Simulation summary

| formula | symmetry | observed | functional | heat of formation [eV/atom] |
|---|---|---|---|---|
| VSn3Sr4O12 | Fmmm | - | r2SCAN+U | -2.62 |
| Ba3Lu2O5Se | P4/mmm | - | r2SCAN | -3.22 |
| Au6Pd3Mn2 | C2/m | - | r2SCAN | -0.28 |
| Rh3MgB | Amm2 | - | r2SCAN | -0.40 |
| BiMgSc2O6 | R3 | - | r2SCAN | -2.76 |
| Rb2WBr2Cl4 | I4/mmm | - | r2SCAN+U+rVV10 | -1.56 |
| Pd3Cu5 | Cmmm | - | r2SCAN | -0.10 |
| Zn2Mg3Ba | P6/mmm | - | r2SCAN | -0.14 |
| CeBaCs2O4 | P2/m | - | r2SCAN | -2.58 |
| GaInPd | Pnma | - | r2SCAN | -0.43 |
| RhThH4 | P2_1/m | - | r2SCAN | -0.52 |
| Fe2Mn3O8 | Pmn2_1 | - | r2SCAN+U | -1.82 |
| FeMnSi | P3m1 | - | r2SCAN | -0.22 |
| TaRb3O4 | Pnma | - | r2SCAN | -2.42 |
| ZnPd2Ti | Pmmn | - | r2SCAN | -0.62 |
| NH4ZnBr3 | P1 | - | r2SCAN+rVV10 | -0.72 |
| PuAgCs2Br6 | Fm-3m | - | r2SCAN+rVV10 | -1.72 |
| Zn7NiY2 | P-4m2 | - | r2SCAN | -0.33 |
| Cr(NH3)2HP2O7·3H2O | P-1 | - | r2SCAN+U+rVV10 | -1.38 |
| CsBCl4 | P4_2/nmc | CsBCl4 (phase not stated): formation enthalpy -225 kcal/mol | r2SCAN+rVV10 | -1.65 |
| Mg2Pd5Pt5 | C2/m | - | r2SCAN | -0.35 |
| C14H10O6S | P2_1/m | - | r2SCAN+rVV10 | -0.38 |
| CuHgPu2O8 | P2/m | - | r2SCAN+U | -1.89 |
| MoWCe2N6 | P2_1/c | - | r2SCAN | -1.16 |
| Rb3ScU2S6 | C2/m | - | r2SCAN+rVV10 | -1.83 |
| Ag2IrBa8 | C2/m | - | r2SCAN+rVV10 | -0.14 |
| Mg2IrGa | P63/mmc | - | r2SCAN | -0.51 |
| TiHfCSe | R3m | - | r2SCAN | -1.21 |
| PdCeSbH | P3m1 | - | r2SCAN | -0.93 |
| AlAu6Ba | R-3m | - | r2SCAN | -0.45 |
| Cu9Sc2Y | R-3m | - | r2SCAN | -0.22 |
| BiTlBa | P3m1 | - | r2SCAN+rVV10 | -0.76 |